DFT results

According to r2SCAN+rVV10, Br6 K1 Na2 Rb3 (C2/m, no. 12) has an average electron effective mass of 0.37 mₑ.

At the hybrid DFT (HSE06) level, Ba5 O21 Si8 (C2/c, no. 15) shows a computed band gap of 6.30 eV.